First-principles data

[ωB97M-V/C-PCM//B3LYP-D4] the aqueous cleavage of the Si-O bond of SiF3-OSi(CH3)3 (a cluster model of a silylated oxide or low-k film) by water, 3 further explicit waters, in pure water, associative path (remark: this method missed its lab check): Gibbs free energy change from the separated reactants to the product complex at 25 °C = 40.3 kJ/mol